crystal  space group  system  functional  remark  result
first intermediate in the aqueous cleavage of the Si-Ge bond of Si(GeH3)2(OH)-GeH3 (a cluster model of SiGe) by F⁻ with NH4⁺  -  3 further explicit waters, etchant at 1 mol/L, its parts already together, associative path; at this point: adduct  B3LYP-D4/C-PCM  -  Si-Ge distance (bond to the leaving group) 2.409 Å; Si-F distance (new bond) 1.813 Å; angle between the new bond and the bond to the leaving group 91 degrees
F-terminated Si(100)-(2×1) (one F per dimer atom)  -  etch step (*Si)2SiF2 + Br2(g) → (*Si)SiBrF2 + *SiBr (Br2 breaking the Si-Si back bond; once the site has reacted with 1 F2), in-plane cell area of 1.18 nm²  RPBE//r²SCAN+rVV10  not checked against measurements  adsorption energy before reaction (negative if bound) 0.19 eV; reaction energy (from the separated reactants to the product) -0.01 eV; reaction energy (from the separated reactants to the product, at the best site found) -0.22 eV
N2H4(ad) → NH2NH(ad) + H(ad) on Cp/Ir(111) (Cp precoverage 1.9 × 10¹⁴ cm⁻²)  -  A = 1.61 nm²  harmonic transition-state theory on RPBE//rev-vdW-DF2  the layer has a lower arrangement that the search missed  log10 of the forward rate constant in s⁻¹ (200 °C) 2.5; log10 of the forward rate constant in s⁻¹ (300 °C) 4.1; log10 of the forward rate constant in s⁻¹ (400 °C) 5.3; log10 of the backward rate constant in s⁻¹ (300 °C, per site at unit coverages) 5.4
the Σ5 (210)[001] symmetric tilt grain boundary in L12 Al3Sc  -  pulled along its normal at 0 K with the lateral lattice held, 56-site bicrystal 4.1 Å across at its narrowest with boundaries 13 Å apart, 450 eV cutoff, strain counted from the clean bicrystal's length, tension positive  DFT (r2SCAN)  -  normal stress (at 0% strain) 0.3 GPa; normal stress (at 3% strain) 3.7 GPa; normal stress (at 6% strain) 6.4 GPa; normal stress (at 9% strain) 9.1 GPa; normal stress (at 12% strain) 11.2 GPa; normal stress (at 15% strain) 12.8 GPa
the reaction Si2H6* → SiH3SiH2* + H* on Si-terminated IrSi(011) (axes b < a < c) precovered with 8.9 Cl per nm²  -  1.57 nm² cell  RPBE//rev-vdW-DF2  -  reverse activation barrier from the separately adsorbed products 2.30 eV; energy of the transition state relative to the gas-phase reactant 2.01 eV
baddeleyite-type HfO2  -  sulfur–strontium complex (S(O)–Sr(Hf)), charge +2, on the O site with 3 Hf at 2.04 to 2.14 Å, atom: S with 2 O at 1.65 to 1.66 Å, 4 Hf at 2.47 to 3.28 Å and 1 Sr at 3.00 Å, part of the defect  PBEsol ΔSCF on r²SCAN geometries  such values missed their lab check, which had only other elements  core-level S 2p binding-energy shift (relative to S on O's site at charge 0) 4.68 eV
amorphous Ga-Zn oxide (Ga:Zn = 1:1)  -  Ga atom (bonded to 5 O; 3.92 Å from the defect) at an O vacancy (charge +2; the missing O was bonded to 1 Ga and 3 Zn; nearest metals Ga at 2.1 Å, Zn at 2.2 Å, Zn at 2.3 Å, Zn at 2.4 Å and Zn at 3.7 Å)  DFT (r2SCAN)  such values missed their lab check; a learned potential made the glass  quadrupole coupling C_Q of ⁷¹Ga -20.2 MHz; field-gradient asymmetry η 0.86
aluminum nitride (AlN)  P63mc, hexagonal  ordered substitutional alloy with O occupying 1/8 of the N sites, wurtzite structure, neutral Al8N7O cell (P1 symmetry), tensile loading along [0001] with all other stress components relaxed to zero  DFT (r2SCAN)  the cell distorts with no load, and only one orientation of that was followed; a metastable form, as the cell has a lower one with no load  volume change (at 1% tensile strain) 0.6 %; volume change (at 2.5% tensile strain) 1.6 %; volume change (at 5% tensile strain) 3.2 %; volume change (at 7.5% tensile strain) 5.1 %; volume change (at 10% tensile strain) 7.1 %; volume change (at 12.5% tensile strain) 9.2 %
beta-Si3N4  P63/m  P on Si's site next to interstitial O, net spin 0 μB at charge +1 and 1 μB at charge 0, in a metastable form at charge 0  HISS  the pair isn't bound at some charges; the carrier changes its orbital on the way; from an extrapolated curve; such barriers missed their lab check, and real ones can be far lower  classical capture barrier from the configuration-coordinate curves (electron capture at charge +1) 0.02 eV
near-interface Ge vacancy in HfO2/Ge(001)  -  0.5 Å into the Ge from interface 1, the upper (001) face of Ge against HfO2, at a site bonded to 2 Ge + 2 O  HISS  one site in one model; shallow levels aren't counted; includes a wider rearrangement of the stack  stable charge with the Fermi level at the VBM of Ge 0.00 e; stable charge with the Fermi level at the CBM of Ge -1 e
bixbyite In2O3  -  gallium substitutional on indium, lowest formation energy configuration for each q  HSEsol  the supercell may bias an open shell's anisotropy; not checked against measurements  lowest principal value of the elastic dipole (positive if it expands the crystal) (charge +1, Fermi level at the valence band top) -9.8 eV; middle principal value of the elastic dipole (positive if it expands the crystal) (charge +1, Fermi level at the valence band top) -7.6 eV; highest principal value of the elastic dipole (positive if it expands the crystal) (charge +1, Fermi level at the valence band top) -4.8 eV
hydroxylated α-cristobalite SiO2(101) (single silanols, 4.9 OH/nm²)  -  reaction Mg-O-H* + TiCl4 → Mg-O-TiCl3* + HCl (next cycle's ligand exchange; following O-H* + MgCp2 → O-Mg(C5H5)* + CpH and then O-Mg(C5H5)* + H2O → O-Mg(OH)* + CpH; the grafted Mg is bonded to two O and one OH of the surface), simulation cell of area 1.63 nm²  r²SCAN+rVV10  the reference surface relaxed to a lower form; the starting fragment isn't quite the equation's  highest occupied level of the slab (after the step, with any gaseous product gone, relative to vacuum) -7.78 eV; lowest unoccupied level of the slab (after the step, with any gaseous product gone, relative to vacuum) -3.76 eV; change in the cell's outward dipole (after the step, with any gaseous product gone, from the surface before the step) -0.81 e Å
HCOOH/m-ZrO2(-111) adsorption system, fluorinated surface with 18.0 fluorine atoms/nm²  -  associative (non-dissociative) adsorption at 0.75 nm⁻²  r²SCAN+rVV10  the surface is metastable, as it has a lower form; a bond of the surface opens  shortest bond from adsorbate O to surface Zr 2.23 Å; shortest hydrogen bond (O-H···F, from the adsorbate's H to the acceptor) 1.59 Å; largest change in C-O bond length on adsorption -0.055 Å; largest change in O-H bond length on adsorption 0.029 Å; largest change in C-H bond length on adsorption -0.006 Å
non-crystalline In–Ga–Zn oxide with [In]:[Ga]:[Zn] = 2:1:1  -  O atom (bonded to 2 Ga and 1 Zn; 3.53 Å from the defect) at an O vacancy (charge +2; the missing O was bonded to 3 In and 1 Zn; nearest metals In at 2.2 Å, In at 2.4 Å, In at 2.4 Å, Zn at 2.9 Å and Ga at 3.5 Å)  DFT (r2SCAN)  such values missed their lab check; a learned potential made the glass; includes a lasting rearrangement of the glass  quadrupole coupling C_Q of ¹⁷O -5.03 MHz; field-gradient asymmetry η 0.78
tetragonal ZrSiO4  I41/amd, tetragonal  fluorine–nitrogen complex (F(O)–N(O)), charge +1, spin 1/2, about Cs symmetry, nucleus: O with 1 Si at 1.63 Å and 2 Zr at 2.12 to 2.33 Å, 2.99 Å from the atom with the most spin, mean of 2 alike  hybrid DFT (HSE06)  -  isotropic ¹⁷O hyperfine coupling a -3.63 MHz; axial ¹⁷O hyperfine coupling b (A∥ = a + 2b) -2.07 MHz; quadrupole coupling eQVzz/h of ¹⁷O -2.90 MHz; field-gradient asymmetry η 0.79; net spin on the atom (in its Voronoi cell) 0.012 electrons; net s spin on the atom (in its PAW sphere) 0.001 electrons
magnesium oxide (MgO)  -  gallium–vacancy complex (Ga(Mg)–V(O)), charge 0, spin 1/2, about C4v symmetry, nucleus: Mg with 6 O at 2.03 to 2.12 Å, 4.25 Å from the atom with the most spin, mean of 4 alike  r²SCAN on HSE06 geometries  -  quadrupole coupling eQVzz/h of ²⁵Mg -4.21 MHz; net spin on the atom (in its Voronoi cell) 0.004 electrons